Computed values

Crystal  Symmetry  Theory  Result
Ba₂ThI₈  #12  r²SCAN+rVV10  5p-projected electron count per Ba site in the occupied bands 6.0; barycentre of the filled part of the Ba 5p band referenced to the valence band edge Ev -12.49 eV; 6d-projected electron count per Th site in the occupied bands 2.3; 5f-projected electron count per Th site in the occupied bands 0.7; barycentre of the filled part of the Th 5f band referenced to the valence band edge Ev -1.19 eV; 5p-projected electron count per I site in the occupied bands 5.5
Ca₃HfRh₄  #123  r2SCAN  5d-projected electron count per Hf site in the occupied bands 2.8; band center ε_5d − EF of occupied Hf states -2.94 eV; 4d-projected electron count per Rh site in the occupied bands 8.7; band center ε_4d − EF of occupied Rh states -1.96 eV
AgZnIn  P4/nmm  r2SCAN  5p-projected electron count per In site in the occupied bands 2.2; band center ε_5p − EF of occupied In states -3.46 eV
Mg8ZnIn5  I-4  r2SCAN  3d-projected electron count per Zn site in the occupied bands 10; band center ε_3d − EF of occupied Zn states -7.71 eV; 5s-projected electron count per In site in the occupied bands 1.6; band center ε_5s − EF of occupied In states -5.33 eV; 5p-projected electron count per In site in the occupied bands 2.9; band center ε_5p − EF of occupied In states -2.59 eV
Hf₆MnIr₅  #71  r2SCAN  5d-projected electron count per Hf site in the occupied bands 3.0; band center ε_5d − EF of occupied Hf states -3.43 eV; 3d-projected electron count per Mn site in the occupied bands 6.0; band center ε_3d − EF of occupied Mn states -1.51 eV; 5d-projected electron count per Ir site in the occupied bands 8.0; band center ε_5d − EF of occupied Ir states -3.61 eV
CrRh₄AuGa₂  #123  r2SCAN  4s-projected electron count per Ga site in the occupied bands 1.2; band center ε_4s − EF of occupied Ga states -6.98 eV; 4p-projected electron count per Ga site in the occupied bands 2.2; band center ε_4p − EF of occupied Ga states -3.83 eV
Nb₃Mn₂Ru  #123  r2SCAN  4d-projected electron count per Nb site in the occupied bands 4.2; band center ε_4d − EF of occupied Nb states -3.22 eV; 3d-projected electron count per Mn site in the occupied bands 5.9; band center ε_3d − EF of occupied Mn states -2.24 eV; 4d-projected electron count per Ru site in the occupied bands 7.3; band center ε_4d − EF of occupied Ru states -3.54 eV
Y₂Ti₄Ga₃C₃  #15  r2SCAN  4d-projected electron count per Y site in the occupied bands 2.1; 3d-projected electron count per Ti site in the occupied bands 2.7; band center ε_3d − EF of occupied Ti states -2.31 eV; 4s-projected electron count per Ga site in the occupied bands 1.1; band center ε_4s − EF of occupied Ga states -6.56 eV; 4p-projected electron count per Ga site in the occupied bands 2.4
Zr₃Zn₂Ga₄  #12  r2SCAN  4d-projected electron count per Zr site in the occupied bands 3.3; band center ε_4d − EF of occupied Zr states -2.28 eV; 3d-projected electron count per Zn site in the occupied bands 9.9; band center ε_3d − EF of occupied Zn states -7.94 eV; 4s-projected electron count per Ga site in the occupied bands 1.1; band center ε_4s − EF of occupied Ga states -7.57 eV
CaY₅In₄  #123  r2SCAN  4d-projected electron count per Y site in the occupied bands 2.1; band center ε_4d − EF of occupied Y states -1.71 eV; 5s-projected electron count per In site in the occupied bands 1.2; band center ε_5s − EF of occupied In states -5.90 eV; 5p-projected electron count per In site in the occupied bands 2.2; band center ε_5p − EF of occupied In states -2.20 eV
Cs₂CaZn₃F₁₂  #166  r2SCAN  5p-projected electron count per Cs site in the occupied bands 6.0; band center ε_5p − EF of occupied Cs states -5.12 eV; 3d-projected electron count per Zn site in the occupied bands 9.7; band center ε_3d − EF of occupied Zn states -4.30 eV; 2p-projected electron count per F site in the occupied bands 5.7; band center ε_2p − EF of occupied F states -2.19 eV
Sc₅Mg₂Ni₂Au  #127  r2SCAN  3d-projected electron count per Sc site in the occupied bands 2.0; band center ε_3d − EF of occupied Sc states -1.63 eV; 3d-projected electron count per Ni site in the occupied bands 8.9; band center ε_3d − EF of occupied Ni states -2.32 eV; 5d-projected electron count per Au site in the occupied bands 9.6; band center ε_5d − EF of occupied Au states -5.35 eV
YPdIn5  P4/mmm  r2SCAN  4d-projected electron count per Y site in the occupied bands 2.4; band center ε_4d − EF of occupied Y states -2.53 eV; 4d-projected electron count per Pd site in the occupied bands 9.3; band center ε_4d − EF of occupied Pd states -3.78 eV; 5s-projected electron count per In site in the occupied bands 1.1; band center ε_5s − EF of occupied In states -5.90 eV
Ga₂SiO₄F₂  #62  r2SCAN  4s-projected electron count per Ga site in the occupied bands 0.5; barycentre of the filled part of the Ga 4s band referenced to the valence band edge Ev -6.35 eV; 4p-projected electron count per Ga site in the occupied bands 0.7; barycentre of the filled part of the Ga 4p band referenced to the valence band edge Ev -4.27 eV; 3p-projected electron count per Si site in the occupied bands 0.9; barycentre of the filled part of the Si 3p band referenced to the valence band edge Ev -4.08 eV
Ba₂LaPtO₆  #225  r2SCAN  5d-projected electron count per Pt site in the occupied bands 7.2; band center ε_5d − EF of occupied Pt states -4.33 eV; 2p-projected electron count per O site in the occupied bands 4.9; band center ε_2p − EF of occupied O states -2.46 eV
K₂C₂  #142  r2SCAN  3p-projected electron count per K site in the occupied bands 6.0; barycentre of the filled part of the K 3p band referenced to the valence band edge Ev -12.89 eV; 2p-projected electron count per C site in the occupied bands 3.3; barycentre of the filled part of the C 2p band referenced to the valence band edge Ev -1.13 eV
YPu₂F₁₁  #72  r²SCAN+U  2p-projected electron count per F site in the occupied bands 5.5; barycentre of the filled part of the F 2p band referenced to the valence band edge Ev -2.60 eV
ordered Ni₃Sn₀.₇₅Si₀.₂₅  #123  r2SCAN  3d-projected electron count per Ni site in the occupied bands 8.9; band center ε_3d − EF of occupied Ni states -1.90 eV; 5s-projected electron count per Sn site in the occupied bands 1.5; band center ε_5s − EF of occupied Sn states -8.57 eV; 5p-projected electron count per Sn site in the occupied bands 2.9; band center ε_5p − EF of occupied Sn states -4.63 eV
CaTiIr2Al  I-4m2  r2SCAN  3d-projected electron count per Ti site in the occupied bands 2.8; band center ε_3d − EF of occupied Ti states -2.39 eV; 5d-projected electron count per Ir site in the occupied bands 8.2; band center ε_5d − EF of occupied Ir states -2.99 eV; 3p-projected electron count per Al site in the occupied bands 2.3; band center ε_3p − EF of occupied Al states -3.53 eV
Ca2Ni6AlSi  R-3  r2SCAN  3d-projected electron count per Ni site in the occupied bands 9.0; band center ε_3d − EF of occupied Ni states -1.99 eV; 3p-projected electron count per Al site in the occupied bands 2.7; band center ε_3p − EF of occupied Al states -2.98 eV; 3p-projected electron count per Si site in the occupied bands 3.4; band center ε_3p − EF of occupied Si states -3.83 eV
EuMnOTe2  C2/m  r2SCAN  2p-projected electron count per O site in the occupied bands 4.9; band center ε_2p − EF of occupied O states -4.01 eV; 5s-projected electron count per Te site in the occupied bands 1.8; band center ε_5s − EF of occupied Te states -11.23 eV; 5p-projected electron count per Te site in the occupied bands 4.4; band center ε_5p − EF of occupied Te states -2.75 eV
Sc₄GeN₂S  #187  r2SCAN  2p-projected electron count per N site in the occupied bands 4.2; band center ε_2p − EF of occupied N states -4.28 eV; 3p-projected electron count per S site in the occupied bands 4.8; band center ε_3p − EF of occupied S states -4.84 eV
C₇H₇N₃O  #14  r²SCAN+rVV10  2p-projected electron count per N site in the occupied bands 3.1; barycentre of the filled part of the N 2p band referenced to the valence band edge Ev -4.36 eV
BaPt₂Cu₃  #191  r2SCAN  5p-projected electron count per Ba site in the occupied bands 6.0; band center ε_5p − EF of occupied Ba states -13.00 eV; 5d-projected electron count per Pt site in the occupied bands 9.3; band center ε_5d − EF of occupied Pt states -2.66 eV; 3d-projected electron count per Cu site in the occupied bands 9.8; band center ε_3d − EF of occupied Cu states -2.55 eV
C₁₂H₁₀AgN₃O₅  #5  r²SCAN+rVV10  4d-projected electron count per Ag site in the occupied bands 9.8; barycentre of the filled part of the Ag 4d band referenced to the valence band edge Ev -1.89 eV; 2p-projected electron count per C site in the occupied bands 2.6; barycentre of the filled part of the C 2p band referenced to the valence band edge Ev -5.67 eV; 2p-projected electron count per O site in the occupied bands 4.5; barycentre of the filled part of the O 2p band referenced to the valence band edge Ev -3.73 eV
CsPtIO6  P312  r2SCAN  2p-projected electron count per O site in the occupied bands 4.9; barycentre of the filled part of the O 2p band referenced to the valence band edge Ev -3.19 eV
ScIrSi  P-62m  r2SCAN  3d-projected electron count per Sc site in the occupied bands 1.9; band center ε_3d − EF of occupied Sc states -2.50 eV; 5d-projected electron count per Ir site in the occupied bands 8.1; band center ε_5d − EF of occupied Ir states -3.33 eV; 3p-projected electron count per Si site in the occupied bands 3.1; band center ε_3p − EF of occupied Si states -3.67 eV
Ca2MgMoO6  C2/m  r2SCAN  4d-projected electron count per Mo site in the occupied bands 3.3; barycentre of the filled part of the Mo 4d band referenced to the valence band edge Ev -4.21 eV; 2p-projected electron count per O site in the occupied bands 5.1; barycentre of the filled part of the O 2p band referenced to the valence band edge Ev -1.97 eV
Ti₃Co₄Ge₂Si₂  #71  r2SCAN  4p-projected electron count per Ge site in the occupied bands 3.2; band center ε_4p − EF of occupied Ge states -3.59 eV; 3p-projected electron count per Si site in the occupied bands 3.1; band center ε_3p − EF of occupied Si states -4.08 eV
Ag₃BiF₆  #14  r2SCAN  4d-projected electron count per Ag site in the occupied bands 9.9; barycentre of the filled part of the Ag 4d band referenced to the valence band edge Ev -1.24 eV; 6s-projected electron count per Bi site in the occupied bands 1.9; barycentre of the filled part of the Bi 6s band referenced to the valence band edge Ev -8.45 eV; 6p-projected electron count per Bi site in the occupied bands 1.0; barycentre of the filled part of the Bi 6p band referenced to the valence band edge Ev -5.37 eV
Ca₄Pt₂In₅  #10  r2SCAN  5d-projected electron count per Pt site in the occupied bands 9.4; band center ε_5d − EF of occupied Pt states -2.93 eV; 5s-projected electron count per In site in the occupied bands 1.4; band center ε_5s − EF of occupied In states -5.27 eV; 5p-projected electron count per In site in the occupied bands 2.3; band center ε_5p − EF of occupied In states -2.19 eV
LaRu₂RhGa₄  #166  r2SCAN  5d-projected electron count per La site in the occupied bands 2.1; band center ε_5d − EF of occupied La states -1.94 eV; 4f-projected electron count per La site in the occupied bands 0.1; band center ε_4f − EF of occupied La states -1.46 eV; 4d-projected electron count per Ru site in the occupied bands 7.5; band center ε_4d − EF of occupied Ru states -1.92 eV